Simulation summary

cadmium polonide [No. 216], (110) surface plane, 14.2 Å film | DFT-r2SCAN | surface energy γ 0.21 J/m2
scandium sesquitelluride [No. 12], (010) surface plane, 6.1 Å film | DFT-HSE06 | surface energy γ 0.38 J/m2
TiLu<sub>2</sub>MgO<sub>6</sub> [No. 148], (11-20) surface plane, 10.9 Å film | r2SCAN+rVV10 | surface energy γ 1.43 J/m2
Mg<sub>2</sub>Si<sub>3</sub>O<sub>8</sub> [No. 12], (110) surface plane, 4.7 Å film | rigid-ion Morse (force field) | surface energy γ 0.97 J/m2
low cristobalite (silicon(IV) oxide), (001) surface plane, 12.3 Å film | SCAN (remark: doubtful: it includes the strain energy of another functional's geometry) | surface energy γ 2.18 J/m2; vs lab value: SiO2 (amorphous): mean surface energy = 0.259 J/m² (296 K, surface in air, HF solution calorimetry)
ErFe2Si2 [I4/mmm], (100) surface, 5.8 Å film | MACE-MPA-0 (machine-learned potential) | surface energy γ 2.10 J/m2
ZrTiCu [P4/nmm], (100) surface, 7.6 Å film | TM (remark: doubtful: it includes the strain energy of another functional's geometry) | surface energy γ 2.39 J/m2
GaPdRuZr [No. 119], (100) surface plane, 6.3 Å film | DFT-HSE06 (remark: doubtful: it includes the strain energy of another functional's geometry) | surface energy γ 2.04 J/m2
Ti2Ru [Cmcm], (010) surface, 13.2 Å film | PET-OMAD-S (machine-learned potential) | surface energy γ 2.34 J/m2
Zn<sub>2</sub>MgSSe<sub>2</sub> [No. 119], (100) surface plane, 9.9 Å film | r2SCAN-L (remark: doubtful: it includes the strain energy of another functional's geometry) | surface energy γ 0.46 J/m2
tin sesquiselenide [No. 62], (010) surface plane, 4.0 Å film | DFT-r2SCAN | surface energy γ 0.13 J/m2
Al<sub>2</sub>In<sub>3</sub>Sb<sub>5</sub> [No. 160], (11-20) surface plane, 4.5 Å film | WC (remark: doubtful: it includes the strain energy of another functional's geometry) | surface energy γ 0.44 J/m2
CrInO<sub>2</sub> [No. 166], (11-20) surface plane, 9.0 Å film | DFT (LDA) (remark: doubtful: it includes the strain energy of another functional's geometry) | surface energy γ 1.69 J/m2
Y4AgAl3 [P4/mmm], (110) surface, 12.6 Å film | DFT-HSE06 (remark: doubtful: it includes the strain energy of another functional's geometry) | surface energy γ 1.15 J/m2
Ru<sub>2</sub>YGe<sub>2</sub> [No. 139], (100) surface plane, 6.3 Å film | DFT-PBEsol | surface energy γ 2.14 J/m2
V2WRh [P4/mmm], (110) surface, 4.3 Å film | DFT (LDA) (remark: doubtful: it includes the strain energy of another functional's geometry) | surface energy γ 2.95 J/m2
Al<sub>4</sub>ZnAs<sub>4</sub>Se [No. 160], (11-20) surface plane, 8.0 Å film | MACE-MPA-0+D3(BJ) (machine-learned potential) | surface energy γ 0.82 J/m2
ScPtNiGa [P-6m2], (11-20) surface, 6.2 Å film | BEEF-vdW (remark: doubtful: it includes the strain energy of another functional's geometry) | surface energy γ 1.43 J/m2
SnGaMg<sub>4</sub> [No. 123], (101) surface plane, 15.2 Å film | DFT-r2SCAN | surface energy γ 0.61 J/m2
Al<sub>3</sub>Ni<sub>2</sub>Pd [No. 123], (101) surface plane, 13.8 Å film | optB86b-vdW (remark: doubtful: it includes the strain energy of another functional's geometry) | surface energy γ 2.20 J/m2
Au4Cu4Sn [I4/m], (001) surface, 4.3 Å film | DFT-r2SCAN (remark: doubtful: it includes the strain energy of another functional's geometry) | surface energy γ 0.98 J/m2
Zn<sub>2</sub>SrP<sub>2</sub> [No. 164], (11-20) surface plane, 6.1 Å film | DFT-PBEsol | surface energy γ 0.80 J/m2
CuZr<sub>4</sub>Se<sub>4</sub>S<sub>4</sub> [No. 216], (001) surface plane, 15.6 Å film | DFT-r2SCAN | surface energy γ 0.47 J/m2
K3NbSe2Te2 [Fmm2], (110) surface, 12.1 Å film | PET-OMat-S (machine-learned potential) | surface energy γ 0.15 J/m2